First-principles data

Crystal, Space group, Case, Method, Remark, Band-gap energy at the highest point of the r2SCAN stress–strain curve [eV]
Si, No. 227, "sheared along [11-2] on (111) with all other stress components relaxed to a constant 2 GPa hydrostatic tension, stress and strain in excess of their hydrostatic values", HSE06 on r2SCAN geometries, on a coarse k-mesh that may miss the band edges, 0.00